Simulation summary

r2SCAN run on Sc4Ir5Ga (No. 123) finished: optical dielectric constant (real part, 633 nm) = -2.9, imaginary permittivity ε″ at 633 nm = 16
r2SCAN run on TaPt6Cu (No. 123) finished: Im ε_inter at ħω = 0.5 eV = 29, Im ε_inter at ħω = 0.75 eV = 38, Im ε_inter at ħω = 1 eV = 46, Im ε_inter at ħω = 1.25 eV = 44, Im ε_inter at ħω = 1.5 eV = 38, Im ε_inter at ħω = 2 eV = 39
r2SCAN run on TiV2Cr2 (No. 63) finished: ρλ along the worst axis = 28.2 ×10⁻¹⁶ Ω m²
r2SCAN run on Y3Pd5Al (No. 74) finished: mean atomic volume = 19.3 Å³ per atom